Calculated properties

We ran r2SCAN on Y2NiIrZn (Imm2) and found that its field gradient Vzz (Zn) is 9.26 ×10²¹ V/m², its field gradient's asymmetry (Zn) is 0.49, its quadrupole coupling size (Zn) is 27.3 MHz and its highest NQR line (Zn) is 7.85 MHz.